| formula | space group | case | theory | remark | electron effective mass [m₀] |
|---|---|---|---|---|---|
| Cd6S2SeTe3 | Cm, #8 | -2% biaxial strain in the (001) plane | GGA-PBEsol | doubtful: the gap is so narrow that the bands may be inverted | 0.05 |
| SnGeSTe | Pm, #6 | +3% uniaxial strain along [010] | HSE | - | 0.24 |